Crystal, Symmetry, Case, Functional, Remark, Result
"dissociative (e,2e) reaction of gas-phase WS3 leading to neutral WS2 and the S⁺ ion", -, -, CCSD(T)//ωB97X-D3(BJ), not checked against measurements; some of this molecule's thresholds have a large triples correction; a ground state's spin is unsure, thermochemical threshold energy at 0 K 15.07 eV
wurtzite AlN containing 16.7 at.% neodymium relative to total cations, -, "stress-free, one quasi-random Al40Nd8N48 cell", HSE06, -, static permittivity perpendicular to c (at fixed strain) 9.92; static permittivity along c (at fixed strain) 11.90
"Ga(OH)2(H2O)–PH2 + H3O⁺(aq) (Ga–P acid hydrolysis, GaP cluster model)", -, "3 further explicit waters, etchant at 1 mol/L, hydrolysis", LC-ωPBE-D3(BJ)/SMD//B3LYP-D4, "this method missed its lab check; the metal has fewer neighbors than in many solids, so may react far more easily than its film; the metal may hold too few waters; ωB97M-V's barriers on metals are below measured ones", "Gibbs energy barrier at 25 °C (largest rise from the reactants or any minimum reached first) 51.1 kJ/mol; log10 of the Eyring rate per bond in s⁻¹ (25 °C, 1 mol/L of etchant) 3.8"
gas-phase dissociative electron attachment e⁻ + Ir(MeCp)(C2H4)2 → Ir(C2H4)2⁻ + MeCp, -, -, r2SCAN-D4//ωB97X-D3(BJ), not checked against measurements, thermochemical threshold energy at 0 K 2.73 eV
OH-covered wurtzite CoO(0001) (5.7 bridging OH/nm²) as a model for the native oxide on Co, -, "reaction [C2H3O2]* + HfCl4 → Cl* + [C2H3O2]HfCl3* at a full inhibitor layer of acetic acid (bound by AcOH + OH* → C2H3O2* + H2O; 5.7 per nm²), less one molecule per cell,, 1.40 nm² cell, gas at 10 Pa", transition-state theory on HSE06-D3(BJ)//r2SCAN+rVV10, "not checked against measurements; from a constrained structure, not a true saddle; other bonds change too; the constraint may raise the top; the product can fall back, so it assumes a further step that takes 1 s; with estimated vibrations", "log10 of the net rate per site in s⁻¹, ignoring competing reactions (150 °C) -7.1; log10 of the net rate per site in s⁻¹, ignoring competing reactions (250 °C) -3.2; log10 of the net rate per site in s⁻¹, ignoring competing reactions (350 °C) -1.3"
H2* → 2 H* on Co(0001), -, -, RPBE//rev-vdW-DF2, "a stray imaginary mode, so a lower structure may lie near; it probably has a faster way to split; DFT didn't follow the whole path", activation barrier from the adsorbed reactant 0.17 eV; energy of the transition state relative to the gas-phase reactant 0.14 eV
B1 niobium carbide, -, -, PBEsol, not checked against measurements, Fermi surface area summed over both spins 43.2 Å⁻²; mean Fermi velocity 8.31 ×10⁵ m/s; density of states at the Fermi level 0.357 states/(eV atom)
"freestanding Hf0.5Zr0.5O2 membrane with (001) faces and 4 cation layers, derived from the monoclinic P21/c polymorph", -, "Hf and Zr in alternate planes, in-plane lattice relaxed, with areas as cut, bare", r2SCAN on r2SCAN+rVV10 geometries, not checked against measurements, energy of the crystal that it was cut from relative to the bulk monoclinic (P21/c) phase 0.3 meV per cation
gaseous Cr(OH)2, -, name: dihydroxochromium, binary-encounter-Bethe (BEB) theory on Hartree-Fock orbitals with an ωB97M-V threshold, not checked against measurements; Hartree-Fock's electronic state may differ from DFT's, peak total electron-impact ionization cross section 7.05 Å²; electron energy at the peak of the ionization cross section 96 eV
oxidative addition Co(CO)3(g) + N2H4(g) → Co(NH2)2(CO)3(g), -, -, transition-state theory with Eckart tunneling on ωB97M-V//ωB97X-D3(BJ), this method missed its lab check on rates; may be far slower at low pressure, "log10 of the rate constant in cm³ molecule⁻¹ s⁻¹ (100 °C, high-pressure limit) -26.9; log10 of the rate constant in cm³ molecule⁻¹ s⁻¹ (200 °C, high-pressure limit) -24.9; log10 of the rate constant in cm³ molecule⁻¹ s⁻¹ (300 °C, high-pressure limit) -23.2; log10 of the rate constant in cm³ molecule⁻¹ s⁻¹ (400 °C, high-pressure limit) -21.9"
Zr-substituted perovskite SrTiO3 (1 Zr on Ti sites per 4 formula units), -, "(001) film at -1% biaxial strain, space group P1, pseudocubic axes a ≤ b", LDA, the same calculation in PBEsol on the r2SCAN+rVV10 structure missed its lab check; for one orientation of the dopants, optical permittivity along a 5.77; optical permittivity along b 5.77; optical permittivity along c 5.60
β-silicon nitride, "P6_3/m, hexagonal", "Cr_Si, in its lowest form at each charge", DD-r2SCAN, not checked against measurements, "relaxation volume (charge -1, Fermi level at the valence band top) 7.6 Å³; relaxation volume (charge -1, Fermi level at the conduction band bottom) 5.4 Å³"
Fd-3m Si_(1−x)In_x with x = 1.85% (9.2×10²⁰ substitutional In atoms per cm³), -, "periodic array of neutral dopants, at the undoped r2SCAN lattice, no spin-orbit coupling", r2SCAN, not checked against measurements; the Fermi level is uncertain, Fermi level below the valence band edge 0.294 eV; Fermi level below the conduction band edge 0.829 eV
gaseous CoI⁺, -, "quartet, cation of: cobalt monoiodide", B2GP-PLYP-D3(BJ)//ωB97X-D3(BJ), "the doublet is spin-contaminated, so the true gap may differ much", electronic energy of the doublet relative to the quartet 0.29 eV
amorphous In-Ga-Zn-O (In:Ga:Zn = 4:1:1), -, "In atom (bonded to 5 O; to 6 O without the defect; 2.83 Å from the defect) at an O vacancy (charge 0; the missing O was bonded to 3 In and 1 Ga; nearest metals Ga at 1.5 Å, In at 1.8 Å, In at 2.3 Å, In at 2.8 Å and In at 3.8 Å)", r2SCAN, "such values missed their lab check, which had only other elements; a learned potential made the glass", quadrupole coupling C_Q of ¹¹⁵In 154 MHz; field-gradient asymmetry η 0.61
InGaZnO4 (R3m) with Sb on 6.25% of the Zn sites (7.7×10²⁰ cm⁻³), -, "crystal with Ga and Zn in separate layers, periodic array of neutral dopants, at the undoped r2SCAN lattice, site symmetry m, no spin-orbit coupling", LAK on r2SCAN geometries, the same calculation in HSE06 missed its lab check; the Fermi level is uncertain, Fermi level above the valence band edge 3.092 eV; rise of the absorption edge 1.122 eV
CuAl2, I4/mcm, "O-O pair (interstitial O), θ phase structure, 96-site supercell, 2.59 Å apart, sharing 2 host neighbours, each O beside 4 Al", r2SCAN, -, change in the relaxation volume on pairing -1.1 Å³; largest displacement of a host atom 0.21 Å; shortest O-Al distance 1.88 Å
Al(C2H5)3 adsorbed on Al/Ni-terminated NiAl(110) precovered with 6.4 CO per nm², -, 0.94 nm² cell, RPBE//rev-vdW-DF2, the same calculation in rev-vdW-DF2 missed its lab check on clean surfaces; it binds differently on the clean surface, change in adsorption energy from the clean surface (positive if weaker) 0.49 eV
amorphous Ta2O5 surface with an OH density of 4.7 nm⁻², -, "reaction O-H* + HfCp(OMe)3 → O-Hf(OMe)3* + CpH (HfCp(OMe)3 = (cyclopentadienyl)trimethoxohafnium), 1.27 nm² cell", r2SCAN+rVV10, not checked against measurements; one patch of a glass that a learned potential made; the slab has a lower form, reaction energy (from the separated reactants to the adsorbed products) -1.65 eV; reaction energy (from the separated reactants to the separated products) -1.20 eV; desorption energy of the gaseous product 0.45 eV
"hydroxylated α-cristobalite SiO2(101) (4.9 OH/nm², single silanols)", -, "etch step (*O)Si(CH3)3 + HF(g) → *OH + SiF(CH3)3(g) (HF breaking the last Si-O back bond), 1.63 nm² cell", HSE06-D3(BJ)//r2SCAN+rVV10 with a CCSD(T) cluster correction, not checked against measurements, "adsorption energy before reaction (negative if bound) -0.59 eV; reaction energy (from the separated reactants to the separated products) 0.00 eV; reaction energy (from the separated reactants to the adsorbed products, before desorption) -0.59 eV; desorption energy of the gaseous product 0.59 eV"
reaction Ni(Me-amd)* → Ni(CH3NC(CH3)NCH2)* + H* on Ni(111), -, "Me-amd: N,N'-dimethylacetamidinate", r2SCAN+rVV10//rev-vdW-DF2, this method puts whole depositions too far uphill, reaction energy (each species adsorbed separately) -0.08 eV
Al6Re, Cmcm, -, LAK, not checked against measurements, ballistic conductance per area (across the (111) plane) 0.256 ×10¹⁵ S/m²; ballistic conductance per area (mean over all planes) 0.259 ×10¹⁵ S/m²
amorphous In-Ga oxide (In:Ga = 1:2), -, "O atom (bonded to 2 In and 1 Ga at 1.85 to 2.09 Å), defect-free, quenched sample 2", HSE06 on r2SCAN geometries, such values missed their lab check; a learned potential made the glass, quadrupole coupling C_Q of ¹⁷O 6.62 MHz
outward diffusion of N at the Si-terminated MnP-type RhSi(011) surface, -, "axes b < a < c, 1.3 N atoms/nm², from its most stable site 2.15 to 4.3 Å deep to that up to 2.15 Å deep", r2SCAN+rVV10 + harmonic transition-state theory on rescaled rev-vdW-DF2 geometries and vibrations, "not checked against measurements; a whole plane shifted sideways, so it may depend on the slab's size", log10 of the rate constant in s⁻¹ (200 °C) 0.1; log10 of the rate constant in s⁻¹ (300 °C) 2.4; log10 of the rate constant in s⁻¹ (400 °C) 4.0